Simulation summary

Fe4S5 (space group P4/n) by r2SCAN+rVV10 => rigidity modulus 16.0 GPa, Young's modulus 39.6 GPa, Poisson coefficient 0.24, density 3.52 g/cc, inverse volume compressibility 22.5 GPa, universal elastic anisotropy (AU) 1.3
Zr3TaC2N2 (space group R-3m) by DFT-r2SCAN => DOS(EF) 0.29 per eV per atom
CsRu(NH3)6(ClO4)2Cl2 (space group R-3) by r2SCAN+rVV10 => electron effective mass mn* (density of states) 20 m_e, effective conduction band density of states (300 K) 2.2e+21 cm^-3, energy offset of the next same-spin conduction band 3.23 eV, opposite-spin CB edge relative to the overall CB minimum 2.95 eV, density of states effective mass of holes 19 m_e, valence band effective density of states Nv at 300 K 2.1e+21 cm^-3
Sr3Ag2Sn (space group Cmmm) by DFT-r2SCAN => bulk modulus K 33 GPa
Y2TaPt4Ga3 (space group P-4m2) by DFT-r2SCAN => on-site magnetic moment m_Y 0.05 μ_B, on-site magnetic moment m_Ta 0.14 μ_B
CaLa2Cu (space group P4mm) by DFT-r2SCAN => avg. Bader vol. (Ca) 18.5 Å^3, avg. Bader vol. (La) 37.3 Å^3, avg. Bader vol. (Cu) 31.1 Å^3
Cs2TlMgCl5 (space group Immm) by r2SCAN+rVV10 => V/N 31.6 A^3/atom
K2Cu2NpTe4 (space group C2/m) by r2SCAN+rVV10 => E_f -0.91 eV per atom
TbCo4B (space group P6/mmm) by DFT-r2SCAN => avg. Bader charge (Tb) 1.53 e, avg. Bader charge (Co) -0.26 e, avg. Bader charge (B) -0.51 e
Fr5H3Br2 (space group C2/m) by r2SCAN + spin-orbit coupling => hole-band spin splitting 0.00 meV, VB spin-splitting coefficient α 0.00 eV Å, conduction-band spin splitting 0.00 meV, spin-splitting parameter α of the conduction band 0.00 eV Å
Bi2CuInSe5 (space group Cmc21) by r2SCAN+rVV10 => avg. Bader charge (Bi) 1.09 e, avg. Bader charge (Cu) 0.42 e, avg. Bader charge (In) 1.17 e, avg. Bader charge (Se) -0.75 e
NiGeSe (space group Pca21) by DFT-r2SCAN => 3d-projected local density of states at the Fermi level per eV per nickel atom 0.049, 4s-projected local density of states at the Fermi level per eV per germanium atom 0.007, 4p-projected local density of states at the Fermi level per eV per germanium atom 0.029, 4p-projected local density of states at the Fermi level per eV per selenium atom 0.053
Co2AuS4 (space group Fd-3m) by DFT-r2SCAN => EFG asymmetry parameter η at the S site 0.00, magnitude of e²qQ/h at the S site 7.04 MHz, frequency of the uppermost S NQR line 3.52 MHz
niobium indium carbide (Nb2InC) (space group R3m) by DFT-r2SCAN => Drude plasma energy ħΩ_p 4.33 eV, root-mean-square Fermi velocity 4.99 ×10⁵ m/s, ρ0 × λ 14.7 ×10⁻¹⁶ Ω m², lowest plasma frequency ωp 2.53 eV, largest principal value of ωp 4.99 eV, ρλ along the most favorable axis 11.2 ×10⁻¹⁶ Ω m²
K3TaSe4 (space group Pnma) by DFT-HSE06 => computed direct band gap 3.05 eV, computed band gap including spin-orbit coupling 3.02 eV, computed minimum vertical band gap in the presence of SOC 3.02 eV
InGaSe3 (space group Cmc21) by r2SCAN+rVV10 shifted to the HSE06 gap => RI (long-wavelength limit) 2.75, ion-clamped dielectric constant 7.59, refractive index at a wavelength of 589 nm 3.15, birefringence Δn at long wavelengths 0.103, birefringence Δn at 589 nm 0.086, direct absorption onset at α = 1 μm⁻¹ 2.02 eV
C16H8O9Sn3 (space group P-1) by r2SCAN+rVV10 => closest H–C contact distance 1.08 Å, closest C–O contact distance 1.25 Å, shortest C–C distance 1.38 Å, closest Sn–O contact distance 2.08 Å
C23H12OS2 (space group C2) by r2SCAN+rVV10 => electric field gradient Vzz at O -17.8 ×10²¹ V/m², EFG asymmetry parameter η at the O site 0.35, magnitude of e²qQ/h at the O site 11.0 MHz, frequency of the uppermost O NQR line 3.23 MHz
Ti2RhIr5 (space group Pbam) by DFT-r2SCAN => shortest Ir–Ir distance 2.71 Å, closest Ti–Ir contact distance 2.71 Å, closest Ti–Rh contact distance 2.72 Å
CsHgAmSe3 (space group Cmcm) by r2SCAN+rVV10 => E_f -1.30 eV per atom
LaCdAsO (space group P4/nmm) by DFT-r2SCAN => magnitude of e²qQ/h at the O site 0.056 MHz, frequency of the uppermost O NQR line 0.017 MHz
Tl3Pu2ZrTe6 (space group C2/m) by r2SCAN+rVV10 => Tl 6s electron count per atom (filled states) 1.9, occupied Tl 6s band center relative to the valence band maximum -5.58 eV, Tl 6p electron count per atom (filled states) 1.0, Pu 6d electron count per atom (filled states) 2.0, Pu 5f electron count per atom (filled states) 5.5, occupied Pu 5f band center relative to the valence band maximum -0.91 eV
NbVSe4 (space group P-6m2) by r2SCAN+rVV10 => total magnetic moment per atom 0.31 μB per atom
Mg2TiPd3 (space group Cmmm) by DFT-r2SCAN => interband contribution to ε2 at 3 eV 11, interband contribution to ε2 at 5 eV 7.0